Crystal, Symmetry, Case, Theory, Remark, Result
Pt2AgZn, P4/mmm, -, r²SCAN, doubtful, ⟨vF⟩ 10.02 10⁵ m/s
ordered In0.25Ga0.5Al0.25, P4/mmm, -, GGA-PBEsol, doubtful, ⟨vF⟩ 11.35 10⁵ m/s
CoCu2In, P4/mmm, -, GGA-PBEsol, -, ⟨vF⟩ 3.769 10⁵ m/s; GH 67.72 GPa; VRH-averaged elastic modulus E 177.7 GPa; elastic tensor component C11 212.8 GPa; elastic tensor component C12 147.4 GPa; elastic tensor component C13 119.0 GPa
TaPd, P4/nmm, -1.5% biaxial strain in the (001) plane, LDA, doubtful, ⟨vF⟩ 4.429 10⁵ m/s
L1₂-ordered AgPt3, -, +0.8% biaxial strain in the (001) plane, GGA-PBEsol, -, ⟨vF⟩ 4.290 10⁵ m/s; elastic strain energy 1.184 meV per atom; mean biaxial stress (tension positive) 1.554 GPa
GaIr2Zn, P4/mmm, -, GGA-PBEsol, doubtful, ⟨vF⟩ 10.00 10⁵ m/s
NiPtTiZn, I-4m2, -2.25% uniaxial strain along [100], GGA-PBEsol, -, ⟨vF⟩ 1.559 10⁵ m/s; elastic strain energy 1.457 meV per atom; uniaxial stress (tension positive) -1.607 GPa
InRh2Zn, Fm-3m, -, vdW-DF-cx, doubtful, ⟨vF⟩ 6.622 10⁵ m/s
GaMgPt2, P4/mmm, on the lattice of Pt2AgGa, r²SCAN, doubtful, ⟨vF⟩ 9.239 10⁵ m/s
InRh2Sn, P4/mmm, -, GGA-PBEsol, doubtful, ⟨vF⟩ 4.770 10⁵ m/s
CdZn2Ga, P4/mmm, -, HISS, doubtful, ⟨vF⟩ 14.93 10⁵ m/s
CrS, P63/mmc, -, GGA-PBEsol, not the ground state; doubtful, ⟨vF⟩ 3.068 10⁵ m/s
AlMgPd2, Fm-3m, -, GGA-PBEsol, doubtful, ⟨vF⟩ 9.078 10⁵ m/s
RhRuScZr, F-43m, -, GGA-PBEsol, doubtful, ⟨vF⟩ 4.033 10⁵ m/s
AlGaInSc, Pmmm, -, WC, doubtful, ⟨vF⟩ 5.903 10⁵ m/s
NbRhAl2, P4/mmm, -, r²SCAN, doubtful, ⟨vF⟩ 5.132 10⁵ m/s
RhAuSn2, P-3m1, -, rMS-RPBEl, doubtful, ⟨vF⟩ 8.522 10⁵ m/s
AlAu3, R-3m, -, GGA-PBEsol, doubtful, ⟨vF⟩ 7.026 10⁵ m/s
Ba3La, P4/mmm, -, HSE, -, ⟨vF⟩ 2.981 10⁵ m/s
CdPd3, Pm-3m, -, GGA-PBEsol, doubtful, ⟨vF⟩ 3.371 10⁵ m/s
Ag3Pd, Pm-3m, -, PBEsol+SOC, -, ⟨vF⟩ 8.732 10⁵ m/s
LaPt3, Pm-3m, on the lattice of LaSn3, SG4, doubtful, ⟨vF⟩ 3.167 10⁵ m/s
CaNi3, R-3m, -, HSE, -, ⟨vF⟩ 4.664 10⁵ m/s
ordered Ba0.5Sr0.25Ca0.25, F-43m, -, rev-vdW-DF2, doubtful, ⟨vF⟩ 2.074 10⁵ m/s